- vitreous CaMgSi₂O₆, reaction Si-O + NH3 → Si-NH2 + H-O of one molecule with one Si-O bond, single typical site, bond length 1.68 Å, target Si coordination: 4 O, leaving O coordination: 2 Si and 1 Mg, angles to the bond at O: 96°, 126°: rev-vdW-DF2 on r2SCAN+rVV10 geometries (remark: barely checked against measurements; a learned potential made the glass; other bonds change too; probably about 0.2 eV too low, to judge by coupled cluster on molecules; the search is unsure in glasses with a metal; includes a lasting rearrangement of the glass) saddle-point energy (isolated molecule + pristine glass taken as zero) 2.09 eV
- amorphous indium gallium zinc oxide with an atomic ratio of In:Ga:Zn = 1:4:1, Ga atom (with a share of the trapped electrons; neighbours O at 1.89, 1.89 and 1.99 Å; nearest metal Ga at 2.43 Å; 1.57 Å from the defect) at an O vacancy (charge 0; the missing O was bonded to 3 Ga; nearest metals Ga at 1.5 Å, Ga at 1.6 Å, Ga at 2.6 Å, Ga at 3.5 Å and Zn at 3.5 Å): DFT-r2SCAN (remark: a learned potential made the glass) gain ΔNs in sphere-integrated s-state occupation, referenced to the same atom in the defect-free system 0.09
- WC-type TaN, Ta-vacancy-assisted migration of Ta-site Au, path: the lowest for long-range travel within one plane: DFT-r2SCAN (remark: a rival form or path lies close; not checked against measurements) lowest eigenvalue of the saddle-point elastic dipole tensor relative to the orientation-averaged ground state (positive for lattice expansion) -4.1 eV, intermediate principal value of the saddle-point elastic dipole tensor relative to the orientation-averaged ground state (positive = expansive) -1.7 eV, ΔP_max, largest principal elastic dipole of the transition state after subtracting the orientation-averaged ground-state dipole (positive for dilatation of the crystal) 13.7 eV
- 4H-SiC, complex of a Cl dopant on a C site and a Be dopant on a Si site, 4H polytype, charge 0, spin 1/2, on the hexagonal site of C and the quasi-cubic site of Si, about C1 symmetry, nucleus: C with 4 Si at 1.86 to 1.90 Å, 4.38 Å from the atom with the most spin: DFT-HSE06 isotropic ¹³C hyperfine coupling constant 26.9 MHz, anisotropic ¹³C HFC A_aniso (A∥ = A_iso + 2A_aniso) 0.99 MHz, integrated spin magnetization in the atom's Voronoi volume 0.013 electrons, s contribution to the site's PAW-sphere spin magnetisation 0.004 electrons, l = 1 component of the spin population in the atom's PAW sphere 0.005 electrons
- adsorbate-free Al(111) surface, ordered monolayer of the thiol C12H26S (R-SH → RS* + ½ H2, R = dodecyl), surface density 4.15 molecules per nm², 2 in each cell: optB88-vdW on rev-vdW-DF2 geometries (remark: not checked against measurements; noisy by about 0.05 eV) substrate work function before coating 4.21 eV
- the reaction AlH(CH3)2* → AlH(CH3)* + CH3* on Al/Sc-terminated Al3Sc(111) precovered with 10.3 Sc per nm², 1.16 nm² cell: optB88-vdW//rev-vdW-DF2 (remark: this method puts whole depositions too far uphill; the program warned about an electronic state; it may split as it lands; an adsorbed state may be short-lived) energy of reaction with all species adsorbed separately -0.23 eV
- 8-formula-unit perovskite CaTiO₃ cell containing 1 La and 1 Li in place of Ca atoms, cell relaxed to zero stress, most favorable configuration found, in space group Pm, pseudocubic coordinate system with a ≤ b ≤ c: r2SCAN+rVV10 (remark: not checked against measurements; the perovskite cell's tilts and polarity may come from its cation order) average inter-octahedral bond angle at the shared anions 153.9 deg, maximum deviation of the cell angles from 90° 1.0 deg
- monoclinic ZrO₂, Mnᵢ diffusion, path: the lowest for long-range travel along one line, charge +2: DFT-PBEsol (remark: a change of spin could lower the barrier; a rival form or path lies close; not checked against measurements) volume of migration, defined as +∂Em/∂p 4.4 Å3
- vitreous MgAl₂O₄, one N2 molecule, guest in the most stable position of one cell, its centre 2.54 Å from the nearest atom of the empty glass, nearest guest–host pair N–Mg at 2.45 Å: PBE0-D3(BJ) on r2SCAN+rVV10 geometries (remark: not checked against measurements; a learned potential made the glass) ΔE_sol (free gas → dissolved state, negative if exothermic) 0.52 eV
- the fourth transition state in the aqueous cleavage of the Ti-O bond of Ti(OH)3-OTi(OH)3 (a cluster model of TiO2) by H3PO4, 1 further explicit water, etchant at 1 mol/L, a path on which the metal first binds the new group; at this point: Ti-O breaks: ωB97M-V/SMD//B3LYP-D4 bond order (Wiberg) of the Ti–O linkage to the departing fragment 0.09, charge of the central Ti in Knizia's intrinsic atomic orbital scheme 1.50 e, leaving O atom charge (IAO) -0.79 e
- (Sb, Li) co-doped rutile TiO₂ with 3 Sb and 1 Li on Ti sites in 16 formula units, most stable configuration found, cell and ions fully relaxed, C2 symmetry, ideal rutile axes (a ≤ b): DFT (LDA) (remark: the same calculation in PBEsol on the r2SCAN+rVV10 structure missed its lab check; the rutile cell can't hold a distortion that may lower it) electronic contribution to the permittivity along a 6.13, ε∞ along b 6.19, high-frequency dielectric constant along c 7.23
- HfZrO₄ in Pc, complex of a W dopant on a Hf site and a Sr dopant on a Hf site, atomically ordered alloy, global-minimum geometry for each charge state q: DFT-r2SCAN (remark: not checked against measurements) ε(0/-) − Ev 2.81 eV, d(ET − EV)/dp, 0/-1 level 6 meV/GPa, pressure coefficient of EC − ε(0/-1) 7 meV/GPa